With DFT (r2SCAN), we obtain for K3Ag2AuAs2 [C2/m] a harmonic average of the effective mass of holes over crystal directions of 0.481 m_e, a polycrystalline shear modulus in the Voigt-Reuss-Hill approximation of 11.83 GPa, a Young's modulus (Voigt–Reuss–Hill average) of 30.97 GPa, a mixing enthalpy with respect to R-3m K3Au3As2 and R-3m K3Ag3As2 of -8.273 meV atom⁻¹, a νH of 0.308 and a polycrystalline longitudinal sound velocity of 2.889 km/s.

With DFT (r2SCAN), we obtain for Na replacing Zr (NaZr) in HfZrAg [I4mm] (site fraction 1/9) a length of lattice vector a of 3.210 angstrom, a length of lattice vector c of 12.16 angstrom, a mean dopant-site bond length (CN = 12) of 3.160 angstrom and a lattice volume change on a per-atom basis of -0.004 %.

Calculations on Ni replacing Au (NiAu) in δ-AuSn (site fraction 1/16) with hybrid DFT (HSE06) (remark: doubtful: it includes the strain energy of another functional's geometry) yield a substitution energy of -0.20 eV.

Calculations on the (100) CdTe surface [P42/mnm] (slab thickness = 11.9 Å) with hybrid DFT (HSE06) yield a theoretical lowest direct band-gap energy E_dir of 2.116 eV. As measured, bulk CdTe (F-43m) has a band gap of 1.56 eV (bulk).